First-principles data

Task: estimate the DFT (r2SCAN) result for a Ge-for-Ga substitution (site 6 of 7) in monoclinic Ga7InP5As3 (space group Cm, no. 8) (x_Ge = 7.14%).
Answer: a 25.88 angstrom, cell length b 3.989 angstrom, c 6.845 angstrom and volumetric strain based on volume per atom 0.805 %

Q: What does hybrid DFT (HSE06) give for a neutral Ga-on-Al antisite defect (site 2 of 2) in monoclinic Al2Ga3InSb6 (space group C2, no. 5) (cell size N_atoms = 36)?
A: The theoretical largest gap near E_F is 0.950 eV and the theoretical HOMO-LUMO energy gap ΔE_HL is 0.950 eV.

Q: What does SevenNet-0 (machine-learned potential) give for trigonal ZnHgSeTe (space group P3m1, no. 156)?
A: The B_0 is 41 GPa.

Q: What does MS-B86bl give for monoclinic InNb2Ti2 (space group C2/m, no. 12) (remark: doubtful: it includes the strain energy of another functional's geometry)?
A: The heat of formation is -0.07 eV/atom.